First-principles data

[DD-PBE0] H_i in a-In-Sn-Zn-O (In:Sn:Zn = 3:1:2), 145-atom sample no. 5, Fermi level at the conduction band minimum, against ½H2 (remark: a learned potential made the glass; the activation energy is too high, to judge by measurements on In-Ga-Zn oxides): E_f + E_m (lowest formation energy, long-range migration barrier), q = +1 = 0.06 eV
[r2SCAN] H_i in a-In-Ga-Zn-O (In:Ga:Zn = 10:1:1), 177-atom sample no. 5, Fermi level at the conduction band minimum, against ½H2 (remark: a learned potential made the glass; the activation energy is too high, to judge by measurements): E_f + E_m (lowest formation energy, long-range migration barrier), q = +1 = -0.53 eV
[DD-PBE0] H interstitial in amorphous In-Ti-O (In:Ti = 5:1), mean over samples, Fermi level at the conduction band minimum, against ½H2 (remark: a learned potential made the glass; the activation energy is too high, to judge by measurements on In-Ga-Zn oxides): E_f + E_m (lowest formation energy, long-range migration barrier), q = +1 = 0.54 eV
[DD-PBE0] interstitial H in amorphous In-W oxide (In:W = 5:1), 165-atom sample no. 6, Fermi level at the conduction band minimum, against ½H2 (remark: a learned potential made the glass; the activation energy is too high, to judge by measurements on In-Ga-Zn oxides): E_f + E_m (lowest formation energy, long-range migration barrier), q = +1 = 0.91 eV
[DD-PBE0] H interstitial in amorphous In-Hf-O (In:Hf = 5:1), 155-atom sample no. 1, Fermi level at the conduction band minimum, against ½H2 (remark: a learned potential made the glass; the activation energy is too high, to judge by measurements on In-Ga-Zn oxides): E_f + E_m (lowest formation energy, long-range migration barrier), q = +1 = 0.59 eV
[DD-PBE0] interstitial H in amorphous In2O3 (in cells of 150 atoms), 150-atom sample no. 5, Fermi level at the conduction band minimum, against ½H2 (remark: a learned potential made the glass; the activation energy is too high, to judge by measurements on In-Ga-Zn oxides): E_f + E_m (lowest formation energy, long-range migration barrier), q = +1 = -0.03 eV
[DD-PBE0] interstitial H in amorphous In-Al-Zn oxide (In:Al:Zn = 3:1:2), 154-atom sample no. 5, Fermi level at the conduction band minimum, against ½H2 (remark: a learned potential made the glass; the activation energy is too high, to judge by measurements on In-Ga-Zn oxides): E_f + E_m (lowest formation energy, long-range migration barrier), q = +1 = 0.68 eV
[HISS] interstitial H in amorphous In-Zn oxide (In:Zn = 2:1), 168-atom sample no. 6, Fermi level at the conduction band minimum, against ½H2 (remark: a learned potential made the glass; the activation energy is too high, to judge by measurements; corrected for the glass's own relaxation): E_f + E_m (lowest formation energy, long-range migration barrier), q = +1 = 0.10 eV